Computed values

V2Ni2SrO8 [I41cd], (100)-oriented surface, V-terminated, with O beneath
functional: r2SCAN+U
moment within spheres of topmost atoms (Ni): 1.65 μB

MoMnTeO6 [P21212], (013)-oriented surface, terminated by a half layer of O, with a half layer of Te, O (out of MnO2), a half layer of O, Mo, a half layer of O, a half layer of O, a half layer of O, MnO (out of MnO2), a half layer of Te, MnO2, a half layer of O and Mo beneath
functional: r2SCAN+U+rVV10
moment within spheres of topmost atoms (Mn): 4.10 μB

Mn2As2O7 [C2/m], (001) surface, ending in half a plane of Mn over 2 O
functional: r2SCAN+U
moment within spheres of topmost atoms (Mn): 3.99 μB

CoBa2Si2O7 [C2/c], (110)-oriented surface, O-terminated, with O and Si beneath
functional: r2SCAN+U
moment within spheres of topmost atoms (Co): 2.50 μB